Within r2SCAN, Mn4Al (space group I4/m) is found to have a formation enthalpy of 0.22 eV/atom. Within r2SCAN, CdZn4SeTe4 (space group Cm) (+3.6% shear strain between [0001] and [1-100]) is found to have a harmonic mean of the directional hole effective masses of 0.306 mₑ, a strain energy of 2.218 meV atom⁻¹ and a τ_shear of 0.675 GPa. IrCu11 (space group C2/m) was studied in r2SCAN, where its compression modulus equals 176 GPa. Within PBEsol, Ti2CoAl (space group I4/mmm) is found to have an average volume per atom of 14.0 Å^3/atom. InGa2NAsP (space group Pm) (Pm order with 67% unlike pairs) was studied in LDA (remark: doubtful: it includes the strain energy of another functional's geometry), where its formation enthalpy equals -0.31 eV/atom. MgCdZnSe3 (space group P63mc) was studied in GLLB-SC, where its harmonic mean of the directional hole effective masses equals 0.539 mₑ. Zn7CuO8 (space group P4/mmm) (-1% biaxial strain in the (110) plane) was studied in PBEsol, where its average DOS within approximately ±0.4 eV of the Fermi level equals 0.131 states/eV per atom, its spin polarization near the Fermi level equals -11.12 %, its largest atomic spin magnetic moment equals 0.285 μ_B, its strain energy equals 1.712 meV atom⁻¹ and its avg. in-plane stress (+ = tension) equals -2.871 GPa. keatite (SiO2) (space group P43212) (+1.5% uniaxial strain along [001]) was studied in DD-PBE0, where its calculated electronic band gap equals 10.16 eV. As measured, unstrained SiO2 (quartz, P3121) has a band gap of 9.0 eV (approximate). Pb3Ge5Se2Te6 (space group Cm) (+1% uniaxial strain along [100]) was studied in rMS-RPBEl, where its calculated electronic band gap equals 0.42 eV. Within HSE06+D3(BJ), ZrP2O6H2 (space group P-3m1) is found to have a formation enthalpy of -2.31 eV/atom. NbPt2Se3Te3 (space group Cm) (at 4 GPa) was studied in rVV10 (remark: doubtful: the average over energy may be far from the value at the Fermi level itself, and can even change the other way), where its average DOS within approximately ±0.2 eV of the Fermi level equals 0.529 states/eV per atom. LiCu3 (space group Pm-3m) was studied in r2SCAN, where its speed of sound (longitudinal, polycrystalline) equals 4.806 km s⁻¹, its S-wave velocity of the polycrystalline material equals 2.435 km s⁻¹ and its Debye temperature from elastic constants equals 359.8 K.